DFT results

With HSE, we obtain for Na2CdRh2O6 in C2/m, #12 a calculated minimum vertical gap between the valence and conduction bands of 0.92 eV.

With r²SCAN, we obtain for AM-1 (Na2TiSi4O11·2H2O) a principal component of the electric field gradient at the sodium site of 0.74 ×10²¹ V/m², an asymmetry parameter of the electric field gradient at Na of 0.11, a Na NQCC (absolute value) of 1.86 MHz, a Na NQR frequency ν_NQR (highest line) of 0.933 MHz, a principal component of the electric field gradient at the titanium site of 2.52 ×10²¹ V/m² and an asymmetry parameter of the electric field gradient at Ti of 0.00.

Calculations on Rb2KTl3Br6 in C2/m with r2SCAN + spin-orbit coupling yield a SOC-induced valence-band spin splitting of 0.00 meV, a VB spin-splitting coefficient α of 0.00 eV Å, a spin-splitting energy ΔE (CB) of 0.00 meV and a conduction-band spin-splitting coefficient α of 0.00 eV Å.

Calculations on HZO in I4_1/a, #88 with r²SCAN yield a B/G ratio of 2.92, a speed of longitudinal sound waves of 5.85 km/s, a transverse acoustic velocity of 2.84 km/s, an average elastic wave velocity vm of 3.19 km/s, a characteristic Debye temperature Θ of 425 K and a minimal lattice thermal conductivity (k_min) of 1.3 W/m·K.

With r²SCAN, we obtain for indium(III) oxide in R-3, #148 an enthalpy of formation of -1.76 eV/atom. Experimentally, In2O3 (Ia-3) has a formation enthalpy of -221.3 kcal/mol (298 K).

With r²SCAN, we obtain for Na3WO3F3 in R3 an enthalpy of formation of -2.72 eV/atom.

Calculations on LaNi5P3 in Cmcm with r²SCAN yield a real relative permittivity (n² − k²) at 633 nm of 0.39 and a dielectric loss factor ε″ at 633 nm wavelength of 18.

Calculations on Ca2TaPt4Ga3 in P-4m2, #115 with r²SCAN yield an ε2 at 3 eV excluding the intraband (Drude) term of 9.9 and an ε2 at 5 eV excluding the intraband (Drude) term of 7.3.

Calculations on Zr3RhPt2Al3 in P-62m with r²SCAN yield a density of states at the Fermi level of 0.48 per eV per atom.

Calculations on LiNp5S8 in P1, #1 with r²SCAN yield a distance to the convex hull of 23 meV atom⁻¹, a cohesive energy of 5.44 eV/atom, a D_calc of 7.87 g/cm³ and a formation energy per atom including spin-orbit coupling of -2.015 eV/atom.

With r2SCAN + spin-orbit coupling, we obtain for Sr4P2Te in Fd-3m a SOC-induced valence-band spin splitting of 0.00 meV, a VB spin-splitting coefficient α of 0.00 eV Å, a spin-splitting energy ΔE (CB) of 0.00 meV and a conduction-band spin-splitting coefficient α of 0.00 eV Å.

Calculations on Mg2ZnSi in Amm2 with r²SCAN yield a V/N of 18.7 Å3/atom.

With r2SCAN+rVV10, we obtain for Ag2As2Se5 in C2/m, #12 a L* of 63, an a* coordinate in CIELAB color space of 4, a CIELAB b* of 9 and a C* (CIELAB color) of 10.

Calculations on K2ErPuTe4 in P2/m, #10 with r2SCAN+rVV10 yield a net magnetisation without the 4f contribution of 0.00 μB per formula unit.

Calculations on CsScP2Se4S3 in C2, #5 with r2SCAN+rVV10 yield a Sc NQCC (absolute value) of 4.97 MHz, a Sc NQR frequency ν_NQR (highest line) of 1.00 MHz, a principal component of the electric field gradient at the phosphorus site of 3.34 ×10²¹ V/m² and an asymmetry parameter of the electric field gradient at P of 0.15.

With r2SCAN shifted to the HSE06 gap, we obtain for SrMg(CO3)2 in R-3, #148 a refractive index in the long-wavelength limit of 1.62, an electronic part of the relative permittivity (εel) of 2.62, a refractive index at 589 nm of 1.63, a long-wavelength refractive-index anisotropy of 0.162, a birefringence Δn at 589 nm of 0.170 and an Abbe number of 71.

Calculations on Nb4ZnGa in P4/mcc, #124 with r²SCAN yield a Drude plasma energy ħΩ_p of 3.46 eV, an rms Fermi velocity ⟨v_F²⟩^(1/2) of 3.42 ×10⁵ m/s, a product of electrical resistivity ρ and carrier mean free path λ of 14.9 ×10⁻¹⁶ Ω m², an ωp,min of 3.01 eV, a maximum plasma frequency of 4.23 eV and a ρλ product along the best axis of 9.18 ×10⁻¹⁶ Ω m².

Calculations on La2NTe in P4/nmm with r2SCAN+rVV10 yield a reflection dip wavelength λ_dip of 630 nm and a dip reflectance of 14 %.

With r2SCAN+rVV10, we obtain for InSnSe3 in P-31m, #162 a m*_DOS (electrons) of 0.13 mₑ, a CB effective density of states at 300 K of 1.1e+18 per cm³, an energy distance from the lowest conduction band to the next of 0.83 eV, a hole mass of 1.0 mₑ, a hole density-of-states effective mass of 5.0 mₑ and a valence band effective density of states Nv at 300 K of 2.8e+20 per cm³.

Calculations on HfPd5 in C2/m, #12 with r²SCAN yield a Hf 5d PDOS at EF (states/eV/Hf atom) of 0.33 and a Pd 4d PDOS at EF (states/eV/Pd atom) of 0.23.

Calculations on FeV2O6 in C2/m, #12 with r2SCAN+U yield a ⟨μ_spin(Fe)⟩ including induced moments of 4 μB.

With r2SCAN + spin-orbit coupling, we obtain for GaGeS in R-3m a r²SCAN bandgap including SOC of 0.33 eV.

Calculations on LaPd7P2 in I4/mmm, #139 with r²SCAN yield an average Bader volume of La of 18.0 Å3, an average Bader volume of Pd of 17.4 Å3 and an average Bader volume of P of 13.5 Å3.

Calculations on AcCrGeO6 in P-31c, #163 with r2SCAN+U shifted to the HSE06 gap yield a calculated onset energy in excess of the band gap Eg of 0.07 eV, a direct absorption onset at α = 10 μm⁻¹ of 2.64 eV, an α at 589 nm (direct transitions only) of 0.00 per μm and a maximum theoretical PV efficiency for a 0.5-micrometer-thick absorber (direct absorption only) of 13.6 %.